Simulation summary

sX-LDA run on tetragonal HfBa2S2Se2 (I4/mmm, #139) finished: conduction-band effective mass = 0.26 m₀
DFT-PBEsol run on monoclinic Sc4STe5 (C2/m, #12) finished: elastic-constant Debye temperature TD = 240.3 K